DFT results

We ran HSE06 on MgB2GeO6 (#148) (2 GPa) and found that its change in volume is -1.196 %. We ran PBEsol on Ni2Rh5 (#139) (6 GPa) and found that its change in volume is -2.139 %.